Crystal, Symmetry, Functional, Result
Ti3Pt3Ge2Si, No. 156, PBEsol, calculated smallest direct gap 1.335 eV
Ti4Al3Si5, No. 8, AM05, calculated band gap 0.00 eV